Within r2SCAN meta-GGA, monoclinic Y6AuC3 in #11 is found to have a nearest neighbours (Y–C) of 2.42 Å and a nearest neighbours (Y–Au) of 2.88 Å.
Y3ZnSi3 in Imm2 was studied in r2SCAN meta-GGA, where its bulk modulus equals 91 GPa.